DFT results

Calculations on the (11-20) surface of Cu2Al in P-3m1 (8.2 Å film) with MS-B86bl yield an E_vac − E_F of 4.58 eV.

With DFT (PBEsol), we obtain for a (0001) film of Co2Se3 (about 10 Å thick, with Mn for the outermost Co) (remark: doubtful: the cells may differ in a second way, such as a distortion that only some of them made, so their differences needn't come from the stated change) an E_vac − E_F of 5.09 eV.

With vdW-DF-C09, we obtain for the (10-10) surface of Pd2AgZn6 in P-62m (12.8 Å film) an E_vac − E_F of 4.16 eV.

With rev-vdW-DF2, we obtain for the (010) surface plane of AuPd6Sb2 in C2/m (t_film = 4.1 Å) an E_vac − E_F of 4.92 eV.

With DFT (PBEsol), we obtain for the (11-20) surface of V4C2PS in P-6m2 (7.6 Å film) an E_vac − E_F of 5.07 eV.

With DFT-LDA, we obtain for the (11-20) surface plane of AlNiPdHf in P-6m2 (t_film = 4.1 Å) an E_vac − E_F of 4.39 eV.

Calculations on the (001) surface plane of NiTa in P4/nmm (t_film = 17.3 Å) with TM yield an E_vac − E_F of 4.58 eV.

Calculations on an isolated sheet of HfSTe in P2/m (1-layer) with DFT (PBEsol) yield an E_vac − E_F of 5.06 eV.